* KrF₃ (space group P2₁/c): r²SCAN+D3(BJ) mean distance from the Kr site to its first shell of neighbours 1.880 Å